DFT results

(01-12)-oriented 1:2 ordered perovskite Ba3MgTa2O9 surface
functional: r2SCAN+rVV10
electron affinity (semilocal DFT): 1.93 eV
semilocal ionisation potential IP = E_vac − EV: 5.81 eV

(110)-oriented MgCd2ZnTe4 surface (space group No. 82)
functional: r2SCAN+rVV10
electron affinity (semilocal DFT): 3.91 eV
semilocal ionisation potential IP = E_vac − EV: 5.66 eV